Calculated properties

[DD-r2SCAN + one-dimensional multiphonon theory with HSE06 coupling] diamond cubic Si (Fd-3m), defect pair of chlorine in an interstitial position and a carbon substitutional (Cl_{i}–C_{Si}), total magnetization (μB): 0 for q = +1, 1 for q = 0 (remark: from an extrapolated curve; near or past the s-wave limit, so it only shows fast capture; such values missed their lab check badly, and real capture can be far faster): direct multiphonon electron capture cross-section at room temperature, charge state +1 = 3.5e-13 cm²
[DD-r2SCAN + one-dimensional multiphonon theory with HSE06 coupling] m-ZrO2, strontium replacing zirconium (SrZr), M_tot = 0 μ_B at q = 0, M_tot = 1 μ_B at q = -1, metastable state at q = 0 (remark: a lower electronic state was found; one charge is never the lowest (negative U); the host also self-traps holes; other routes probably dominate; such values missed their lab check badly, and real capture can be far faster): hole capture cross section by direct multiphonon emission at room temperature for the defect in charge state -1 = 3.4e-17 cm²
[r2SCAN + one-dimensional multiphonon theory with HSE06 coupling] zincblende GaAs, defect pair of a vacant arsenic site and boron replacing gallium (VAs–BGa), total magnetization (μB): 0 for q = +3, 1 for q = +2 (remark: one charge is never the lowest (negative U); such values missed their lab check badly, and real capture can be far faster): hole capture cross section by direct multiphonon emission at room temperature for the defect in charge state +2 = 2.1e-19 cm²
[DD-r2SCAN + one-dimensional multiphonon theory with HSE06 coupling] rutile TiO2 (P42/mnm), vanadium (V, which isn't a vacancy) on Ti's site, net spin 0 μB at charge +1 and 1 μB at charge 0 (remark: depends on the cell's size; the host also self-traps holes; other routes probably dominate; depends on where the coupling is taken; such values missed their lab check badly, and real capture can be far faster): hole capture cross section by direct multiphonon emission at room temperature for the defect in charge state 0 = 1.4e-17 cm²
[r2SCAN + one-dimensional multiphonon theory with HSE06 coupling] alpha-GaN, defect pair of a vacant gallium site and zinc replacing gallium (VGa–ZnGa), total magnetization (μB): 1 for q = +1, 0 for q = 0 (remark: the same atoms are lower as another defect; from an extrapolated curve; such values missed their lab check badly, and real capture can be far faster): hole capture cross section by direct multiphonon emission at room temperature for the defect in charge state 0 = 3.1e-15 cm²
[HSE06 + one-dimensional multiphonon theory] zinc-blende GaP (F-43m), Pt on Ga's site, net spin 0 μB at charge -1 and 1 μB at charge -2 (remark: the spin is unsure; a lower electronic state was found; the carrier changes its orbital on the way; other routes probably dominate; such values missed their lab check badly, and real capture can be far faster): direct multiphonon electron capture cross-section at room temperature, charge state -1 = 1.7e-23 cm², direct multiphonon electron capture cross-section at 450 K, charge state -1 = 5.9e-22 cm², electron capture coefficient Cn at room temperature by direct multiphonon capture, initial charge state -1 = 3.2e-16 cm³/s, local Arrhenius activation energy of the electron-capture cross-section σn at about 300 K, trap charge -1 before capture = 0.23 eV
[r2SCAN + one-dimensional multiphonon theory with HSE06 coupling] rutile GeO2, platinum replacing germanium (PtGe), total magnetization (μB): 1 for q = +1, 0 for q = 0 (remark: from an extrapolated curve; such values missed their lab check badly, and real capture can be far faster): hole capture cross section by direct multiphonon emission at room temperature for the defect in charge state 0 = 1.3e-16 cm²
[HSE06 + one-dimensional multiphonon theory] cubic Y2O3, aluminum replacing yttrium (AlY), 6-fold O-coordinated Y site, mean distance 2.28 Å, total magnetic moment 2 μB for q = +2 and 1 μB for q = +1 (remark: the carrier changes its orbital on the way; the host also self-traps holes; from an extrapolated curve; such values missed their lab check badly, and real capture can be far faster): hole capture cross section by direct multiphonon emission at room temperature for the defect in charge state +1 = 7.3e-20 cm², hole capture cross section by direct multiphonon emission at 150 K for the defect in charge state +1 = 3.6e-21 cm², hole capture cross section by direct multiphonon emission at 450 K for the defect in charge state +1 = 3.1e-19 cm², hole capture coefficient Cp at room temperature by direct multiphonon capture, initial charge state +1 = 5e-13 cm³/s, activation energy of the hole capture cross section near 300 K for charge state +1 = 0.10 eV